Calculated properties

Calculations on CuCd2(PO4)2 in P-1 with HSE06 yield a MFP below which phonons contribute 50% of κ_lat at 300 K (HSE06, BTE) of 39.4 nm and a 4-phonon scattering normalised by total scattering for heat-transporting modes at 300 K (phonon Boltzmann equation, HSE06 hybrid DFT) of 13.9 %.
When Cu2ZnGeS4 (I-42m) is measured, the band gap is 2.25 eV (stannite, 300 K, direct). Calculations on stannite Cu2ZnGeS4 with HSE06 yield a calculated Eg (direct) of 1.64 eV.
With Meep, on r2SCAN+U with the gap of HSE06, we obtain for O3 Si1 V1 in C2/c a WGP extinction ratio at 193 nm of 2.6 dB and a wire grid polarizer transmission (193 nm) of 79 %.
With r2SCAN+rVV10, we obtain for the (10-1) surface of SmBi3S6 in P21/m a surface energy per unit area of 0.43 J/m^2.
With r²SCAN, we obtain for NbSbO5 in Cc a G of 26 GPa and a Young's modulus E of 64 GPa.
Calculations on Mo1 N2 Y1 in Pnma with r²SCAN yield a calculated electronic band gap of 0.00 eV.
With r²SCAN, we obtain for As2 Mg1 in C2/m a ΔEf of -0.10 eV atom⁻¹.
With phonons alone in r2SCAN, at 300 K, we obtain for B3 V2 in Cmcm (spin-orbit: if heavy) a phonon contribution to the electrical resistivity at 300 K at the r2SCAN level, with any spin-orbit coupling (SOC) correction included of 12.99 μΩ-cm and an electron mean free path λ at 300 K (r2SCAN, with any SOC correction) of 8.6 nm.
With r²SCAN, we obtain for Ni3 Sc3 Zn1 (001) in Cmcm (no spin) an electron work function of 3.99 eV.
Calculations on Ni1 O6 Te1 Ti1 in P4_2nm with r2SCAN+U yield a bulk modulus of 198 GPa.
Calculations on La1 Pa1 S4 in R-3m with r2SCANh yield a magnetization M of 0.00 μ_B/atom.
With r2SCAN+D4, we obtain for TiSeCl in Pnma a volumetric mass density of 4.05 g/cc, a decomposition energy ΔEd (compound minus competing phases) of 42 meV atom⁻¹ and a N(EF) of 0.25 per eV per atom.
With r²SCAN, we obtain for Co2 Hf1 Pa1 in P2_1/m a width of the hyperbolic energy window of 0.00 eV, a CIELAB chroma of 1, a L* of 80.8, a CIE a* of 0.00, a b* (yellowness/blueness) of 1 and a lowest plasma energy ħω_p over all polarisations of 2.68 eV.
When Ga5 Nd3 O14 Si1 (Ca3Ga2Ge4O14 type, P321) is measured, the density is 6.0127 g/cm³ (single crystal, calculated from X-ray cell, X-ray single-crystal diffraction). With r²SCAN, we obtain for Ga5 Nd3 O14 Si1 in P3 a volumetric mass density of 6.02 g/cc and a decomposition energy ΔEd (compound minus competing phases) of 22 meV atom⁻¹.
With HSE06+D3, we obtain for Ho2O2Se in P-3m1 a ΔEf of -3.42 eV atom⁻¹.
With r²SCAN, we obtain for Ru7Ge in Cmmm a G of 127 GPa and a Young's modulus E of 332 GPa.
With r2SCAN+U, we obtain for F1 Fe1 O3 Se1 in P2_1/c a G of 36 GPa and a Young's modulus E of 93 GPa.
With r2SCAN+rVV10, we obtain for Chevrel-phase Mo3Te4 a bulk modulus of 43 GPa.
With r2SCAN+DMFT at 600 K with a fixed double counting, we obtain for Fe4CoGe in P4/mmm (double counting: fixed, bands: r2scan, kelvin: 600) a relative resistivity variation (assumed scattering rate 1/τ → 0.1/τ) of 7 %, a paramagnetic PF (DMFT, 600 K) of 0.2 μW/(cm K²) and an electronic thermal conductivity κe in the paramagnetic state at 600 K from DMFT of 12.7 W m⁻¹ K⁻¹.
Experimentally, BeTe (F-43m) has a density of 5.09 g/cm³ (zincblende, calculated (X-ray) density) and a cohesive energy of 661 kJ/mol (heats of formation). With r2SCAN+rVV10, we obtain for B3 BeTe a volumetric mass density of 5.06 g/cc, a decomposition energy ΔEd (compound minus competing phases) of -461 meV atom⁻¹ and a cohesive energy per atom of 3.66 eV atom⁻¹.
Calculations on Zn3WN4 in Pmn21 with G0W0@r2SCAN, with spin-orbit coupling where it matters, averaged at 300 K, over all directions yield an average hole effective mass (G0W0) of 1.40 mₑ.
With PBEsol, we obtain for Nb1 Tc1 Zr1 in P4/nmm a phonon-limited electrical resistivity at 300 K in the lowest-resistivity direction of 16.01 μΩ-cm, a ρ_max/ρ_min over crystal directions of 1.79, a phonon-limited electrical resistivity at 77 K from the Ziman formula of 2.78 μΩ-cm, a temperature coefficient of the phonon-limited resistivity at 300 K of 0.364 % per K, an electron momentum relaxation time at 300 K (Drude model) of 9.9 fs and a ħω_p (PBEsol) of 5.13 eV.
With r²SCAN, we obtain for Pt2 Ti3 Zn1 (101) in Pmma a surface energy per unit area of 2.06 J/m^2.
Calculations on NbS in P-6m2 with PBEsol yield a ΔEf of -1.09 eV atom⁻¹.
With Boltzmann equation in the hybrid HSE06, we obtain for B1 Cr3 O6 in Pnma (remark: without scattering by spins) a highest-to-lowest directional ratio of lattice thermal conductivity κl at 300 K obtained by solving the BTE with HSE06 of 1.08, a HSE06 lattice thermal conductivity along the least conductive direction at 300 K of 32.03 W m⁻¹ K⁻¹ and a mean phonon thermal conductivity at 300 K from Boltzmann transport with the HSE06 hybrid functional of 33.51 W m⁻¹ K⁻¹.
Calculations on Ag1 Cu1 Mg1 Si1 Te4 in I-4 with perturbation theory (r2SCAN) yield a high-frequency dielectric constant used as input to AMSET of 8.7.
With r²SCAN, we obtain for Al4 Cu2 Li3 in P-3m1 a ΔEf of -0.24 eV atom⁻¹.
Calculations on double perovskite Sr2YTaO6 with r2SCAN, of the electrons alone, at long wavelengths yield a real part of the refractive index of 2.009 and a birefringence Δn of 0.010.
With PBEsol, we obtain for N8 Sc5 Zr3 in R-3m an electrical resistivity of a square nanowire 8 nm wide at 300 K of 27.2 μΩ-cm.
Calculations on Ge1 P4 Si1 Zn2 in I-4 with HSE06 yield a magnetization M of 0.00 μ_B/atom.
With r2SCAN+U, we obtain for Cr1 Mg1 O8 P2 Sr1 in P-1 a volumetric mass density of 3.81 g/cc and a decomposition energy ΔEd (compound minus competing phases) of 30 meV atom⁻¹.
With r2SCAN+rVV10, for the best-conducting or the mean polarisation, we obtain for Dy1 In1 Ni2 in Pmma (remark: above a zero of ε1 at 7.07 eV that is too damped to count) an energy of the lowest-lying plasmon mode for the most conducting or the mean polarization of 12.88 eV.